DFT results

With DD-PBE0, we obtain for Cl on O's site in amorphous Ga-Zn oxide (Ga:Zn = 1:5) (at an O site originally bonded to Ga at 1.80 Å, Ga at 1.82 Å, Zn at 1.96 Å, Fermi level at the conduction band minimum, against ½Cl2 and ½O2) (remark: a learned potential made the glass; not checked against measurements; one site in one model; the ion has left its site, so it's more like an interstitial near a neutral vacancy; includes a lasting rearrangement of the glass) a defect formation energy, q = -1 of 2.32 eV.
With scalar-relativistic MP2, we obtain for an isolated pair of neutral Sr and Bi atoms (lowest electronic state found, relative to the separate atoms) (remark: not checked against measurements; lacks spin-orbit coupling, which matters here) a potential energy of interaction with the atoms 1.8 Å apart of 15.75 eV, a potential energy of interaction with the atoms 2 Å apart of 7.724 eV, a potential energy of interaction with the atoms 2.2 Å apart of 3.540 eV and a potential energy of interaction with the atoms 2.4 Å apart of 1.509 eV.
With ωB97X-D3(BJ), we obtain for gaseous MeCH=NH (name: ethanimine) a zero-point energy EZP of 1.881 eV, a lowest harmonic vibrational frequency of 186 1/cm and a largest harmonic wavenumber of 3494 1/cm.
With HSE, we obtain for Zr5Te4 (I4/m) (r2SCAN structure) a ⟨vF⟩ of 3.62 ×10⁵ m/s.